- B<sub>3</sub>GaN<sub>2</sub>P<sub>2</sub> (space group Pmm2, #25), at 8 GPa: HSE theoretical band gap 1.01 eV
- SnPb5C4Ge2 (space group P3m1), at 0.5 GPa: GGA-PBEsol volume per atom 21.2 Å3/atom
- LiNi<sub>6</sub>P<sub>4</sub> (lithium nickel phosphide) (space group P-6m2, #187): SevenNet-0 (machine-learned potential) volume per atom 11.8 Å3/atom
- MnVC2 (space group Amm2): PW91 N(E) within ~0.2 eV of E<sub>F</sub> 0.649 states/eV per atom, Fermi-surface average of v<sub>F</sub> 3.026 10⁵ m/s, spin polarization near the Fermi level -28.69 %, largest local spin magnetic moment μ<sub>spin</sub> 0.723 μB
- titania (space group Fm-3m, #225), on the lattice of ZrO2: GGA-PBE wavenumber of the lowest-lying optical phonon at the Brillouin zone centre (negative if imaginary) -263.3 cm-1
- Pb<sub>3</sub>S<sub>3</sub>Se<sub>2</sub>Zn<sub>2</sub> (space group Cm, #8): PET-OMat-S (machine-learned potential) wavenumber of the lowest-lying optical phonon at the Brillouin zone centre (negative if imaginary) 32.63 cm-1
- Cd<sub>3</sub>SeTe<sub>2</sub> (space group Cm, #8), Cm order with 39% unlike pairs: PET-OMAD-S (machine-learned potential) volume per atom 32.1 Å3/atom
- rock-salt gadolinium arsenide: r²SCAN+D3(BJ) theoretical band gap 0.00 eV
- CdAlInTe<sub>4</sub> (cadmium aluminum indium telluride) (space group I-4, #82): GGA-PBE volume per atom 35.4 Å3/atom
- Ir<sub>3</sub>In intermetallic (space group Pm-3m, #221): r²SCAN (remark: doubtful) Fermi-surface average of v<sub>F</sub> 3.320 10⁵ m/s
- copper germanide (space group P-6m2, #187): GGA-PBEsol formation enthalpy 0.13 eV per atom
- ScPdSn (space group F-43m): r²SCAN formation enthalpy -0.88 eV per atom
- WMoS<sub>4</sub> (tungsten molybdenum sulfide), freestanding sheet: PBE0@PBE theoretical E<sub>g</sub>^dir 2.971 eV
- BGa<sub>2</sub>P<sub>3</sub> (space group P3m1, #156): GGA-PBEsol formation enthalpy -0.20 eV per atom
- SnGe<sub>7</sub> (tin germanide) (space group Pmm2, #25), +0.8% biaxial strain in the (001) plane: GFN1-xTB (tight binding) strain energy per atom 1.047 meV/atom, average in-plane stress (tensile positive) 0.849 GPa
- SnHfO<sub>4</sub> (tin hafnium oxide) (space group Pnc2, #30): GGA-PBEsol volume per atom 12.0 Å3/atom